Compound & Symmetry & Case & Theory & Remark & Result \\
\hline
anti-K2NiF4-type Ca4Sb2O & - & point defect V_Sb & hybrid DFT (HSE06) & further charges may be stable & transition level above valence band (+2/+1) 0.65 eV; transition level below conduction band (+2/+1) 0.89 eV; transition level above valence band (+1/0) 1.54 eV; transition level below conduction band (+1/0) 0.00 eV \\
calcium gallate (CaGa2O4) & #33 & point defect N_O, position 4a, x/a = 0.09, y/b = 0.13, z/c = 0.52 & r2SCAN with HSE06 band edges & - & transition level above valence band (+3/+2) 1.09 eV; transition level below conduction band (+3/+2) 3.78 eV; transition level above valence band (0/-1) 2.77 eV; transition level below conduction band (0/-1) 2.10 eV \\
Cu2SiS3 & #36 & point defect Cu_Si & hybrid DFT (HSE06) & - & transition level above valence band (0/-1) 0.30 eV; transition level below conduction band (0/-1) 2.16 eV; transition level above valence band (-1/-2) 0.84 eV; transition level below conduction band (-1/-2) 1.62 eV; transition level above valence band (-2/-3) 2.00 eV; transition level below conduction band (-2/-3) 0.46 eV \\
rhodium trifluoride (RhF3) & #167 & point defect Li_i & hybrid DFT (HSE06) & further charges may be stable & transition level above valence band (+1/0) 2.39 eV; transition level below conduction band (+1/0) 0.76 eV \\
Ca2VO4Cl & Pbcm & O vacancy, site 8e at 0.46 0.23 0.62 & hybrid DFT (HSE06) & further charges may be stable & transition level above valence band (+2/+1) 2.43 eV; transition level below conduction band (+2/+1) 2.50 eV; transition level above valence band (+1/0) 3.35 eV; transition level below conduction band (+1/0) 1.58 eV \\
stannite-type silver zinc tin sulfide & - & point defect V_S & hybrid DFT (HSE06) & further charges may be stable & transition level above valence band (+1/0) 0.21 eV; transition level below conduction band (+1/0) 1.13 eV \\
Sr2ZnPdO5 & #36 & point defect V_Pd & hybrid DFT (HSE06) & - & transition level above valence band (-3/-4) 1.41 eV; transition level below conduction band (-3/-4) 0.50 eV \\
wurtzite zinc oxide & #186 & N_O–Mg_Zn complex & PBE0 & the host may rearrange around Mg_Zn–N_O(+3) & transition level above valence band (+3/0) 0.85 eV \\
Be2SnGeP4 & #82 & point defect V_P & hybrid DFT (HSE06) & - & transition level above valence band (+1/0) 0.65 eV; transition level below conduction band (+1/0) 0.98 eV; transition level above valence band (0/-1) 1.13 eV; transition level below conduction band (0/-1) 0.50 eV \\
zinc-blende indium phosphide & - & V_P–V_In complex & DFT (r2SCAN) & v_In–v_P(+2) can rearrange into a lower defect; at or just beyond a band edge in HSE06 & transition level above valence band (+2/+1) -0.15 eV \\
rhombohedral aluminum carbide & #166 & point defect Mg_Al, 6c site (0, 0, 0.29) & hybrid DFT (HSE06) & - & transition level above valence band (0/-1) 0.09 eV; transition level below conduction band (0/-1) 2.07 eV \\
HgBeTe2 & #122 & Hg-site vanadium & hybrid DFT (HSE06) & - & transition level above valence band (+1/0) 0.28 eV; transition level below conduction band (+1/0) 1.62 eV \\